Computed values

Crystal, Space group, Case, Functional, Theoretical E_g [eV]
SrPbCl4, "R-3m, No. 166", "under uniaxial strain of +4.5% in the [11-20] direction, other dimensions fixed", HSE06@PBE, 5.2
Co2P2S3Se3, R3, -, rev-vdW-DF2, 0.0
CdZn3S3Se, "R3m, No. 160", "+3% (0001) biaxial strain, out-of-plane dimension fixed", DFT (r2SCAN), 1.8
Cr4GaInC2, P-6m2, on the lattice of Cr4GaAlC2, DFT (PBEsol), 0.0